First-principles data

Formula; Symmetry; System; Functional; Remark; Result
BaAu; Pnma; (100) surface, 16.5 Å film; DFT-PBEsol; -; electronic density of states near the Fermi level (within about 0.2 eV) 0.725 states/eV per atom
HgSb2; I41/amd, tetragonal; (110) surface, 6.2 Å slab; DFT-r2SCAN; doubtful; electronic density of states near the Fermi level (within about 0.2 eV) 0.607 states/eV per atom
TiRu; -; film with its surfaces parallel to the (110) planes, approximately 9 Å thick; WC; -; electronic density of states near the Fermi level (within about 0.2 eV) 0.702 states/eV per atom
PuRu; Pm-3m, cubic; (110) surface, 4.7 Å slab; DFT-PBEsol; doubtful; "electronic density of states near the Fermi level (within about 0.2 eV) 2.890 states/eV per atom; electron spin polarization in an energy window around E_F 71.81 %; maximum local spin moment 4.893 μ_B"
Pd6CuAl2; Fmmm; (100) surface, 6.0 Å film; HSE12s; doubtful; electronic density of states near the Fermi level (within about 0.2 eV) 0.266 states/eV per atom
La2NiGaSi2; Imm2, orthorhombic; (010) surface, 6.3 Å slab; DFT-r2SCAN; -; electronic density of states near the Fermi level (within about 0.2 eV) 0.870 states/eV per atom
Ti2Ta2C3; C2/m, monoclinic; (001) surface, 10.4 Å slab; rMS-RPBEl; -; electronic density of states near the Fermi level (within about 0.2 eV) 0.471 states/eV per atom
Mg3PtPd; Cmcm; (001) surface, 9.1 Å film; DFT-PBEsol; -; electronic density of states near the Fermi level (within about 0.2 eV) 0.382 states/eV per atom
Pt5PdGe2Si; Amm2, orthorhombic; (010) surface, 22.8 Å slab; DFT-r2SCAN; -; electronic density of states near the Fermi level (within about 0.2 eV) 0.239 states/eV per atom
TaMoNiAl; F-43m, cubic; (110) surface, 10.8 Å slab; HISS; -; electronic density of states near the Fermi level (within about 0.2 eV) 0.303 states/eV per atom
CaLa4Au5; P4/mmm, tetragonal; (110) surface, 10.4 Å slab; DFT-PBEsol; -; electronic density of states near the Fermi level (within about 0.2 eV) 0.841 states/eV per atom
Ag6InAl; R-3, rhombohedral; -; SOGGA; -; electronic density of states near the Fermi level (within about 0.2 eV) 0.241 states/eV per atom
LaY2Sc2; P4/mbm, tetragonal; (100) surface, 9.1 Å slab; DFT-r2SCAN; -; electronic density of states near the Fermi level (within about 0.2 eV) 1.713 states/eV per atom
VMo; P4/nmm, tetragonal; -; DFT-PBEsol; -; "electronic density of states near the Fermi level (within about 0.2 eV) 0.713 states/eV per atom; mean carrier speed at the Fermi energy 5.833 10⁵ m/s; G_VRH 88.18 GPa; polycrystalline Young's modulus (Hill) 235.6 GPa; elastic stiffness c11 420.8 GPa; elastic stiffness c12 146.3 GPa"
Cu6Zn5Al; Cmmm, orthorhombic; (010) surface, 18.9 Å slab; DFT-PBEsol; -; electronic density of states near the Fermi level (within about 0.2 eV) 0.272 states/eV per atom
IrRhZnSn; F-43m; (110) surface, 6.6 Å film; HSEsol; -; electronic density of states near the Fermi level (within about 0.2 eV) 0.408 states/eV per atom
Y4ZnAl; -; film with its surfaces parallel to the (101) planes, approximately 10 Å thick; DFT-PBEsol; -; electronic density of states near the Fermi level (within about 0.2 eV) 1.280 states/eV per atom
CaNiIn2; Cmcm, orthorhombic; (001) surface, 15.0 Å slab; vdW-DF3-opt2; -; electronic density of states near the Fermi level (within about 0.2 eV) 0.620 states/eV per atom
MgNiP; P4/nmm, tetragonal; (100) surface, 9.4 Å slab; DFT-PBEsol; -; electronic density of states near the Fermi level (within about 0.2 eV) 0.592 states/eV per atom
BaCaSb; P4/nmm; (100) surface, 9.9 Å film; r2SCAN+D3(BJ)+SOC; -; electronic density of states near the Fermi level (within about 0.2 eV) 0.962 states/eV per atom
Y3BiTe2; C2/m, monoclinic; (100) surface, 12.3 Å slab; MS-B86bl; -; electronic density of states near the Fermi level (within about 0.2 eV) 0.517 states/eV per atom
EuHg3; P63/mmc, hexagonal; (0001) surface, 5.0 Å slab; r2SCAN+SOC; not the ground state; "electronic density of states near the Fermi level (within about 0.2 eV) 0.828 states/eV per atom; maximum local spin moment 6.579 μ_B; max. abs. orbital moment on a single atom 0.174 μ_B"
BaRuZnP; -; film with its surfaces parallel to the (100) planes, thickness: approx. 8 Å, indexing: ordered cell; DFT-PBEsol; -; electronic density of states near the Fermi level (within about 0.2 eV) 0.547 states/eV per atom
FeCoSb4; P2/m, monoclinic; -; DFT-PBEsol; -; "electronic density of states near the Fermi level (within about 0.2 eV) 0.525 states/eV per atom; electron spin polarization in an energy window around E_F 1.16 %; maximum local spin moment 0.555 μ_B"